First-principles data

When an inhibitor layer of 1,2,4-triazole (bound by triazole → C2H3N3*) on Mo (110), bare (1.54 nm² supercell) is calculated with RPBE//r2SCAN+rVV10 (remark: r2SCAN+rVV10 missed its lab check on layers' densities and losses), the reaction energy per added molecule (from 0 to 0.7 per nm²) is -3.01 eV, the reaction energy per added molecule (from 0.7 to 1.3 per nm²) is -3.04 eV, the reaction energy per added molecule (from 1.3 to 2 per nm²) is -3.33 eV, the reaction energy per added molecule (from 2 to 2.6 per nm²) is -2.75 eV and the reaction energy per added molecule (from 2.6 to 3.3 per nm²) is -0.51 eV.

We ran optB88-vdW//r2SCAN+rVV10 on an inhibitor layer of butylphosphonic acid (bound by BuPO3H2 → PC4H10O3* + ½ H2) on W (110), bare (1.48 nm² supercell) (remark: r2SCAN+rVV10 missed its lab check on layers' densities and losses) and found that its reaction energy per added molecule (from 4 to 4.7 per nm²) is -2.57 eV.

When an inhibitor layer of phenol (bound by phenol + OH* → C6H5O* + H2O) on amorphous Al2O3 with 7.2 OH per nm² (1.11 nm² cell) is calculated with optB88-vdW//r2SCAN+rVV10 (remark: r2SCAN+rVV10 missed its lab check on layers' densities and losses; one patch of a glass that a learned potential made; the slab has a lower form), the reaction energy per added molecule (from 0 to 0.9 per nm²) is -0.63 eV, the reaction energy per added molecule (from 0.9 to 1.8 per nm²) is -0.53 eV, the reaction energy per added molecule (from 1.8 to 2.7 per nm²) is -0.41 eV, the reaction energy per added molecule (from 2.7 to 3.6 per nm²) is -0.45 eV and the reaction energy per added molecule (from 3.6 to 4.5 per nm²) is 0.24 eV.

We ran r2SCAN+rVV10 on an inhibitor layer of butyltrihydroxysilane (bound by Si(nBu)(OH)3 + OH* → SiC4H11O3* + H2O) on amorphous HfO2 with 6.7 OH per 100 Å² of surface (1.19 nm² supercell) (remark: this method missed its lab check on layers' densities and losses; one patch of a glass that a learned potential made; sensitive to the site; some protons have moved) and found that its reaction energy per added molecule (from 0 to 0.8 per nm²) is -1.54 eV, its reaction energy per added molecule (from 0.8 to 1.7 per nm²) is -1.25 eV, its reaction energy per added molecule (from 1.7 to 2.5 per nm²) is -0.99 eV, its reaction energy per added molecule (from 2.5 to 3.3 per nm²) is -1.01 eV, its reaction energy per added molecule (from 3.3 to 4.2 per nm²) is -0.50 eV and its reaction energy per added molecule (from 4.2 to 5 per nm²) is -0.05 eV.

When an inhibitor layer of 1-hexene (bound by BuCHCH2 → C6H11* + ½ H2) on Cu (111), bare (1.48 nm² supercell) is calculated with optB88-vdW//r2SCAN+rVV10 (remark: r2SCAN+rVV10 missed its lab check on layers' densities and losses), the reaction energy per added molecule (from 0 to 0.7 per nm²) is -0.07 eV, the reaction energy per added molecule (from 0.7 to 1.3 per nm²) is -0.10 eV and the reaction energy per added molecule (from 1.3 to 2 per nm²) is -0.14 eV.

We ran RPBE//r2SCAN+rVV10 on an inhibitor layer of HCOOH (bound by HCOOH → CHO2* + ½ H2) on Ru (0001), bare (1.57 nm² supercell) (remark: r2SCAN+rVV10 missed its lab check on layers' densities and losses) and found that its reaction energy per added molecule (from 5.1 to 6.3 per nm²) is -0.35 eV, its reaction energy per added molecule (from 6.3 to 7 per nm²) is 0.08 eV, its reaction energy per added molecule (from 7 to 7.6 per nm²) is 0.49 eV and its reaction energy per added molecule (from 7.6 to 8.3 per nm²) is 1.29 eV.

When an inhibitor layer of hexafluoroacetylacetone (enol) (bound by Hhfac + OH* → C5HO2F6* + H2O) on amorphous SiO2 with 4.1 OH per 100 Å² of surface (1.45 nm² supercell) is calculated with rev-vdW-DF2//r2SCAN+rVV10 (remark: r2SCAN+rVV10 missed its lab check on layers' densities and losses; one patch of a glass that a learned potential made; the slab has a lower form; this layer may not form), the reaction energy per added molecule (from 0 to 0.7 per nm²) is 0.10 eV, the reaction energy per added molecule (from 0.7 to 1.4 per nm²) is 0.49 eV and the reaction energy per added molecule (from 1.4 to 2.1 per nm²) is 0.25 eV.

We ran r2SCAN+rVV10 on rev-vdW-DF2 geometries on an ordered monolayer of the thiol C12H10S (R-SH → RS* + ½ H2, R = biphenyl-4-yl) on pristine TiN(100) (remark: not checked against measurements; a small difference, which magnifies errors) and found that its reaction energy per added molecule (on going from 3.20 to 3.74 per nm², negative if favourable) is -1.0 eV and its reaction energy per added molecule (on going from 3.74 to 4.48 per nm², negative if favourable) is -0.9 eV.